DFT results

At the r2SCAN with HSE06's shift level, amorphous Al$_{2}$O$_{3}$-HfO$_{2}$-BaO-SiO$_{2}$ (31.6 mol% Al$_{2}$O$_{3}$, 21.1 mol% BaO and 13.2 mol% SiO$_{2}$, balance HfO$_{2}$) (remark: a learned potential made the glass) shows a calculated Tauc gap of 5.818 eV and an index of refraction (n) for 633 nm light of 1.795. According to r2SCAN with HSE06's shift, amorphous Zr47Hf29Si24 oxynitride with 9% N (remark: a learned potential made the glass) has a calculated Tauc gap of 4.536 eV and an index of refraction (n) for 633 nm light of 2.070. According to r2SCAN with HSE06's shift, amorphous Si$_{0.91}$B$_{0.09}$O$_{1.06}$N$_{0.6}$ (remark: a learned potential made the glass) has a calculated Tauc gap of 5.305 eV and an index of refraction (n) for 633 nm light of 1.640. According to r2SCAN with HSE06's shift, amorphous Hf$_{0.51}$Zr$_{0.39}$Ti$_{0.1}$O$_{2}$ (remark: a learned potential made the glass) has a calculated Tauc gap of 4.627 eV and an index of refraction (n) for 633 nm light of 2.153. At the r2SCAN with HSE06's shift level, amorphous SiO$_{2}$-Al$_{2}$O$_{3}$-CaO (16.7 mol% CaO and 11.1 mol% Al$_{2}$O$_{3}$, balance SiO$_{2}$) (remark: a learned potential made the glass) shows a calculated Tauc gap of 6.814 eV and an index of refraction (n) for 633 nm light of 1.524. According to r2SCAN with HSE06's shift, amorphous Ti51Nb39Si10 oxide (remark: a learned potential made the glass) has a calculated Tauc gap of 4.140 eV and an index of refraction (n) for 633 nm light of 2.202. At the r2SCAN with HSE06's shift level, amorphous Ti53Nb37La10 oxide (remark: a learned potential made the glass) shows a calculated Tauc gap of 4.200 eV and an index of refraction (n) for 633 nm light of 2.267. According to r2SCAN with HSE06's shift, amorphous Al$_{2}$O$_{3}$-doped SiO$_{2}$ (13.6 mol% Al$_{2}$O$_{3}$) (remark: a learned potential made the glass) has a calculated Tauc gap of 6.704 eV and an index of refraction (n) for 633 nm light of 1.479. At the r2SCAN with HSE06's shift level, amorphous Hf72Si28 oxynitride with 18% N (remark: a learned potential made the glass) shows a calculated Tauc gap of 4.330 eV and an index of refraction (n) for 633 nm light of 2.038. According to r2SCAN with HSE06's shift, amorphous Se$_{52}$Ge$_{31}$Te$_{17}$ (remark: a learned potential made the glass; this method failed a lab check: Tauc gap, between like materials) has a calculated Tauc gap of 1.199 eV. At the r2SCAN with HSE06's shift level, amorphous In$_{2}$O$_{3}$-SnO$_{2}$-ZnO-WO$_{3}$ (29.6 mol% ZnO, 20.1 mol% WO$_{3}$ and 18.3 mol% In$_{2}$O$_{3}$, balance SnO$_{2}$) (remark: a learned potential made the glass) shows a calculated Tauc gap of 3.235 eV and an index of refraction (n) for 633 nm light of 2.065. At the r2SCAN with HSE06's shift level, amorphous Al$_{2}$O$_{3}$-B$_{2}$O$_{3}$-ZrO$_{2}$ (32.8 mol% B$_{2}$O$_{3}$ and 27.6 mol% ZrO$_{2}$, balance Al$_{2}$O$_{3}$) (remark: a learned potential made the glass) shows a calculated Tauc gap of 5.832 eV and an index of refraction (n) for 633 nm light of 1.732. At the r2SCAN with HSE06's shift level, amorphous Al$_{2}$O$_{3}$-HfO$_{2}$-La$_{2}$O$_{3}$-SrO (35.9 mol% HfO$_{2}$, 12.5 mol% La$_{2}$O$_{3}$ and 7.8 mol% SrO, balance Al$_{2}$O$_{3}$) (remark: a learned potential made the glass) shows a calculated Tauc gap of 5.806 eV and an index of refraction (n) for 633 nm light of 1.842. At the r2SCAN with HSE06's shift level, amorphous SiO$_{2}$-Al$_{2}$O$_{3}$-B$_{2}$O$_{3}$-ZrO$_{2}$ (20.1 mol% Al$_{2}$O$_{3}$, 18.8 mol% B$_{2}$O$_{3}$ and 18.1 mol% ZrO$_{2}$, balance SiO$_{2}$) (remark: a learned potential made the glass) shows a calculated Tauc gap of 5.732 eV and an index of refraction (n) for 633 nm light of 1.593. At the r2SCAN with HSE06's shift level, amorphous Al$_{2}$O$_{3}$-BaO-HfO$_{2}$-SrO (29.9 mol% BaO, 17.7 mol% HfO$_{2}$ and 16.3 mol% SrO, balance Al$_{2}$O$_{3}$) (remark: a learned potential made the glass) shows a calculated Tauc gap of 5.410 eV and an index of refraction (n) for 633 nm light of 1.764. At the r2SCAN with HSE06's shift level, amorphous Si$_{0.64}$Ca$_{0.36}$O$_{0.75}$N$_{0.59}$ (remark: a learned potential made the glass) shows a calculated Tauc gap of 5.047 eV and an index of refraction (n) for 633 nm light of 1.812. At the r2SCAN with HSE06's shift level, amorphous Y$_{2}$O$_{3}$-ZrO$_{2}$-HfO$_{2}$-Al$_{2}$O$_{3}$ (31.8 mol% HfO$_{2}$, 18.5 mol% Y$_{2}$O$_{3}$ and 13.9 mol% Al$_{2}$O$_{3}$, balance ZrO$_{2}$) (remark: a learned potential made the glass) shows a calculated Tauc gap of 5.372 eV and an index of refraction (n) for 633 nm light of 2.009. According to r2SCAN with HSE06's shift, amorphous Si$_{0.53}$Al$_{0.4}$Ba$_{0.07}$O$_{1.48}$N$_{0.16}$ (remark: a learned potential made the glass) has a calculated Tauc gap of 6.021 eV and an index of refraction (n) for 633 nm light of 1.614. According to r2SCAN with HSE06's shift, amorphous Al$_{2}$O$_{3}$-HfO$_{2}$-ZrO$_{2}$-SrO (28.8 mol% HfO$_{2}$, 14.4 mol% ZrO$_{2}$ and 12.9 mol% SrO, balance Al$_{2}$O$_{3}$) (remark: a learned potential made the glass) has a calculated Tauc gap of 5.630 eV and an index of refraction (n) for 633 nm light of 1.841. At the r2SCAN with HSE06's shift level, amorphous Te$_{60}$Ge$_{35}$Sb$_{5}$ (remark: a learned potential made the glass; this method failed a lab check: Tauc gap, between like materials) shows a calculated Tauc gap of 0.359 eV. At the r2SCAN with HSE06's shift level, amorphous La$_{2}$O$_{3}$-doped ZrO$_{2}$ (15.6 mol% La$_{2}$O$_{3}$) (remark: a learned potential made the glass) shows a calculated Tauc gap of 5.119 eV and an index of refraction (n) for 633 nm light of 2.143. According to r2SCAN with HSE06's shift, amorphous Al$_{2}$O$_{3}$-Na$_{2}$O-SiO$_{2}$ (23.6 mol% Na$_{2}$O and 18.2 mol% SiO$_{2}$, balance Al$_{2}$O$_{3}$) (remark: a learned potential made the glass) has a calculated Tauc gap of 5.362 eV and an index of refraction (n) for 633 nm light of 1.585. At the r2SCAN with HSE06's shift level, amorphous Sc$_{2}$O$_{3}$-doped ZrO$_{2}$ (7.5 mol% Sc$_{2}$O$_{3}$) (remark: a learned potential made the glass) shows a calculated Tauc gap of 5.076 eV and an index of refraction (n) for 633 nm light of 2.200. At the r2SCAN with HSE06's shift level, amorphous SiO$_{2}$/Bi$_{2}$O$_{3}$-doped HfO$_{2}$ (16 mol% SiO$_{2}$ and 6.4 mol% Bi$_{2}$O$_{3}$) (remark: a learned potential made the glass) shows a calculated Tauc gap of 4.741 eV and an index of refraction (n) for 633 nm light of 2.052.